Computed values

Formula  Space group  Case  Method  Remark  Result
rhombohedral ordered Hg₀.₈Cd₀.₂Se₀.₂Te₀.₈  R3m  (11-20) surface plane, 9.1 Å slab  PBE+D3(BJ)  -  VBM depth below vacuum 4.97 eV
ZB GaAs  -  neutral arsenic vacancy defect, Ga-rich case, periodic cell with 32 atoms  PBE  doubtful  E_f 2.52 eV
monoclinic HgPBr  Cm  -  PBE+D3(BJ)  without LO-TO splitting  highest phonon wavenumber at q = 0 (without LO–TO splitting) 332 cm-1
trigonal PbBr₂  P3m1  neutral bromine on the lead site (site 2 of 3), supercell of 36 atoms  LDA  doubtful: the moment doesn't fit the electron count, so bands are partly filled on this k-mesh  cell spin magnetic moment 0.648 μB; largest local spin magnetic moment μ_spin 0.183 μB